P solute atom in the [001]-tilt Σ5 (210) symmetric grain boundary of bcc W, one solute atom per 0.90 nm²; DFT-r2SCAN (remark: not checked against measurements; may depend strongly on the coverage); free-surface segregation energy from a substitutional site in bulk W (negative if bound) (solute at its most stable site on either fracture surface) -5.17 eV